The Mg–vacancy complex (Mg_Ga–Va_As) in gallium arsenide (charge +1, spin 1/2, about C3v symmetry, nucleus: Ga with 4 As at 2.45 to 2.46 Å, 7.8 Å from the atom with the most spin, mean of 6 alike) was studied in DD-PBE0 on HSE06 geometries (remark: this charge is never the stable one; not fully relaxed), where its N↑ − N↓ in the atom's Voronoi cell equals 0.002 electrons.

The reaction Zr* + 4 F* + 2 NH3(g) → Zr vacancy + ZrF2(NH2)2(g) + 2 HF(g) at a top Zr atom (originally bonded to 6 F; already out on the surface, 6.4 Å from its lattice site) on m-ZrO2(-111) fluorinated to 18.0 F per nm² (rebuilt surface, 1.33 nm² simulation cell) was studied in r²SCAN+rVV10 (remark: this method missed its lab check on which materials etch; the surface has many rebuilt forms, and lower ones may exist; the surface is metastable, as it has a lower form), where its ΔE_overall per atom removed equals 5.08 eV.

Within r²SCAN+rVV10, Co in an interstitial position (Co_i) in ordered Mg0.5Zn0.5Se (P-4m2) (atomically ordered alloy) is found to have a d_min(Co–Se), q = +2 of 2.42 Å, a d_min(Co–Se), q = +1 of 2.29 Å and a d_min(Co–Se), q = 0 of 2.30 Å.

Within HSE06, Ge on Si's site next to S on Si's site in diamond cubic Si (Fd-3m) (charge +1, spin 1/2, about C3v symmetry, nucleus: Si with 4 Si at 2.35 to 2.36 Å, 5.76 Å from the atom with the most spin, mean of 3 alike) is found to have a N↑ − N↓ in the atom's Voronoi cell of 0.017 electrons, a site-projected net spin of s character (PAW sphere) of 0.003 electrons and a p-projected spin magnetization within the atom's PAW sphere of 0.005 electrons.

Within r2SCAN, an O atom (bonded to 3 In; 3.19 Å from the defect) at an O vacancy (charge 0; the missing O was bonded to 3 In and 1 Ga; nearest metals Ga at 1.7 Å, In at 1.9 Å, In at 2.4 Å, In at 2.9 Å and In at 3.5 Å) in amorphous indium gallium zinc oxide with an atomic ratio of In:Ga:Zn = 10:1:1 (remark: such values missed their lab check; a learned potential made the glass) is found to have a nuclear quadrupole coupling constant C_Q of ¹⁷O of 5.97 MHz and a quadrupolar asymmetry parameter ηQ of 0.22.

The band of the bend of OH bonded to Si (mixed with the Si-O stretch of OH bonded to Si; motion of the slab's own bonds; one mode per cell) at the reacting site before the step O-H* + Ir(EtCp)(cod) → O-Ir(cod)* + EtCpH (cod = 1,5-cyclooctadiene) on α-cristobalite SiO2(101) surface with 4.9 single silanol groups per nm² (slab model with a cell area of 1.6 nm²) was studied in PBEsol (remark: not checked against measurements), where its per-cell infrared absorption intensity for light polarized normal to the surface equals 11 km/mol.

the splitting of surface-bound Si2H6 into 2 surface-bound SiH3 fragments on the (110) face of molybdenum already carrying 1.7 (CH3)3CN per square nanometer (periodic surface cell of 1.75 square nanometres) was studied in RPBE//rev-vdW-DF2 (remark: not checked against measurements; an adsorbed state may be short-lived; only a state on top of the layer, and a chemisorbed one may have been missed; it may split as it lands), where its ΔE_rxn (species adsorbed separately) equals -3.59 eV.

Within PBEsol on r²SCAN geometries, Zr diffusing by the vacancy mechanism in RuTi (Pm-3m) (substituting for Ti, as a complex with a vacant Ti site) (remark: not checked against measurements) is found to have a solute–vacancy binding enthalpy at 0 K (positive when the pair is bound) of 0.15 eV.

Within LAK on r²SCAN geometries, a Ga atom (bonded to 5 O at 1.81 to 2.21 Å) in Ga-Zn-O in the amorphous phase (Ga:Zn at. ratio 1:2) (melt-quench model no. 7, without defects) (remark: such values missed their lab check; a learned potential made the glass) is found to have a C_Q(⁷¹Ga) of 24.5 MHz.

Within ωB97M-V//ωB97X-D3(BJ), the gas-phase reaction HF + SiCl(OSiH3)3 → HCl + SiF(OSiH3)3 (second reactant: a molecular model of a chloride; surface modeled: silica) (remark: not checked against measurements) is found to have a Gibbs free energy of reaction at 300 °C and 1 bar of -50.2 kJ mol⁻¹ and a Gibbs free energy of reaction at 400 °C and 1 bar of -50.2 kJ mol⁻¹.

Within RPBE, boundary diffusion of C along the commensurate (coincidence) Ir(111)/3C-SiC(111) interface, Si termination (4:3 heterointerface supercell, azimuthal angle 30°, misfit strain of 1.9% and 1.9% accommodated in SiC) (remark: the same calculation in r2SCAN missed its lab check; an idealized interface) is found to have an interstitial C migration energy along [-101] of 1.22 eV and an interstitial C migration energy along [1-21] of 1.22 eV.

RhF6 + CH3C(O)OH → Rh(CH3C(O)O)F5 + HF (protonolysis, gas phase) was studied in ωB97M-V//ωB97X-D3(BJ) (remark: this method missed its lab check on transition metals' reaction enthalpies), where its 298 K reaction enthalpy equals -106.9 kJ mol⁻¹, its Gibbs free energy of reaction at 100 °C and 1 bar equals -104.9 kJ mol⁻¹, its Gibbs free energy of reaction at 200 °C and 1 bar equals -104.2 kJ mol⁻¹, its Gibbs free energy of reaction at 300 °C and 1 bar equals -103.7 kJ mol⁻¹ and its Gibbs free energy of reaction at 400 °C and 1 bar equals -103.3 kJ mol⁻¹.